First-principles data

Si(100)-2×1 fully covered by Cl-Si-Si-Cl dimers, one impact of a neutral 15 eV Ar atom, incident along the normal, aimed at a point 0.1 Å from the middle of the widest gap between the top atoms, on a line that passes 1.90 Å from Si 1.2 Å below the top and 0.15 Å from Si 2.5 Å below the top, slab at 0 K / r2SCAN+rVV10 on r2SCAN geometries (remark: not checked against measurements; one trajectory, not a mean) / reaction energy for initial slab + free projectile → relaxed slab + outgoing species at rest: 5.20 eV
bare monoclinic HfO₂(1̄11) slab, one impact of a neutral 25 eV Cl atom, incident along the normal, aimed at a point 0.1 Å from the highest Hf atom, on a line that passes 1.69 Å from O at the top and 0.10 Å from Hf 0.9 Å below the top, slab at 0 K / PBEsol on r2SCAN geometries (remark: not checked against measurements; one trajectory, not a mean; too near zero to tell its sign) / reaction energy for initial slab + free projectile → relaxed slab + outgoing species at rest: 0.11 eV